Simulation summary

compound  case  theory  remark  result
an O vacancy with added 2 F near the interface of orthorhombic Hf0.5Zr0.5O2(100) on amorphous Al2O3  0.0 Å into the amorphous Al2O3 from interface 1  r2SCAN  one site in one model; a lower structure may be missing; not checked against measurements  reaction energy of passivation, atoms exchanged with F2 molecules (negative if exothermic), E_F at gap center of orthorhombic Hf0.5Zr0.5O2 -7.70 eV; passivation reaction energy (negative if exothermic) from 2 HF, releasing H2 (Fermi level at mid-gap of orthorhombic Hf0.5Zr0.5O2) -2.07 eV
Si₂N dangling-bond center near the Si(001)–Si3N4 interface after F addition  within non-crystalline Si3N4, 0.4 Å from interface no. 1  HISS  one site in one model; the defect moves or rebonds away from this site; the site was built around H, so may be tight; a lower structure may be missing; its depth differs with its charge; not checked against measurements  E(products) − E(reactants) for passivation by atom exchange with molecular F2, with ε_F at silicon midgap 0.14 eV; energy change on passivation by HF, giving off 1/2 H2, with the Fermi level at the centre of the silicon band gap (negative if energy is released) 3.18 eV
N vacancy with added F near the Si2N2O/Si(001) interface  located in Si, interface 1 at a distance of 0.2 Å  HSE06  one site in one model; the defect moves or rebonds away from this site; not checked against measurements  E(products) − E(reactants) for passivation by atom exchange with molecular F2, with ε_F at silicon midgap -4.24 eV; energy change on passivation by HF, giving off 1/2 H2, with the Fermi level at the centre of the silicon band gap (negative if energy is released) -1.33 eV
V_O + 2 F near the m-HfO2(001)/a-SiO2 interface  interface 1, 1.5 Å deep in the monoclinic HfO2  HSE06  one site in one model; a lower state of another sort isn't counted; not checked against measurements  passivation reaction energy (negative if exothermic) exchanging atoms with F2 molecules (Fermi level at mid-gap of monoclinic HfO2) -9.00 eV; passivation reaction energy (negative if exothermic) from 2 HF, releasing H2 (Fermi level at mid-gap of monoclinic HfO2) -3.19 eV
Si DB (N_3 back-bonds) with added F, Si3N4 on polar GaN, near-interface  Si3N4/GaN interface #2 (N-polar, (000-1)), 5.1 Å on the amorphous Si3N4 side  HISS  one site in one model; the site was built around H, so may be tight; a lower structure may be missing; not checked against measurements  ΔE_rxn for passivation at E_F = (E_C + E_V)/2 of GaN (molecular F2 reservoir, negative = exothermic) -6.03 eV; passivation reaction energy (negative if exothermic) from HF, releasing 1/2 H2, Fermi level at mid-gap of GaN -2.99 eV
As vacancy complexed with F near the interface of coherently strained In0.5Ga0.5As on InP(001)  distance from interface 1 into the In0.5Ga0.5As: 0.8 Å  HSE06  one site in one model; its depth differs with its charge; not checked against measurements  ΔE_rxn for passivation at E_F = (E_C + E_V)/2 of In0.5Ga0.5As (molecular F2 reservoir, negative = exothermic) -3.96 eV; passivation reaction energy (negative if exothermic) from HF, releasing 1/2 H2, Fermi level at mid-gap of In0.5Ga0.5As -1.06 eV
As vacancy with added F near the interface of Al2O3 on cation-terminated In0.5Ga0.5As(001)  4.9 Å into the In0.5Ga0.5As from interface 1, its upper cation-terminated (001) face against Al2O3  HSE06  one site in one model; includes a wider rearrangement of the stack; not checked against measurements  ΔE_rxn for passivation at E_F = (E_C + E_V)/2 of In0.5Ga0.5As (molecular F2 reservoir, negative = exothermic) -3.96 eV; passivation reaction energy (negative if exothermic) from HF, releasing 1/2 H2, Fermi level at mid-gap of In0.5Ga0.5As -1.05 eV
normal Ge–Ge bond carrying 2 additional F atoms close to the interface of Ge(001) with nitrided GeO2  located in Ge, interface 2 at a distance of 1.1 Å  r2SCAN  one site in one model; not checked against measurements  E(products) − E(reactants) for passivation by atom exchange with molecular F2, with ε_F at germanium midgap -5.73 eV; passivation reaction energy (negative if exothermic) from 2 HF, releasing H2 (Fermi level at mid-gap of Ge) -0.09 eV
near-interface V_O–F defect in the HfO2/GaN(0001) stack  HfO2/GaN interface #1 (Ga-polar, (0001)), 0.8 Å on the amorphous HfO2 side  HISS  one site in one model; includes a wider rearrangement of the stack; a lower structure may be missing; not checked against measurements  ΔE_rxn for passivation at E_F = (E_C + E_V)/2 of GaN (molecular F2 reservoir, negative = exothermic) -5.64 eV; passivation reaction energy (negative if exothermic) from HF, releasing 1/2 H2, Fermi level at mid-gap of GaN -2.60 eV
Si dangling bond (backed by two Si and one Ge) with added F near the interface of nitrided SiO2 on Si0.75Ge0.25(110) strained to Si  distance from interface 1 into the Si0.75Ge0.25: 0.7 Å  HISS  one site in one model; the site was built around H, so may be tight; a lower structure may be missing; not checked against measurements  ΔE_rxn for passivation at E_F = (E_C + E_V)/2 of Si0.75Ge0.25 (molecular F2 reservoir, negative = exothermic) -5.05 eV; passivation reaction energy (negative if exothermic) from HF, releasing 1/2 H2, Fermi level at mid-gap of Si0.75Ge0.25 -2.01 eV
C on O's site with added F near the interface of amorphous Al2O3 on amorphous InGaZnO4  2.8 Å into the amorphous InGaZnO4 from interface 1  r2SCAN  one site in one model; includes a wider rearrangement of the stack; an unsure charge correction; not checked against measurements  passivation reaction energy at the midgap Fermi level of amorphous InGaZnO4, chemical potential set by F2 molecules (negative if exothermic) -2.92 eV; passivation energy relative to HF less 1/2 H2, E_F at midgap of amorphous InGaZnO4 (negative if exothermic) -0.10 eV